{"formula": "aluminum tungsten nitride AlWN2", "sg": "P63/mmc", "xc": "DFT (PBEsol)", "volume [Å3/atom]": 9.3}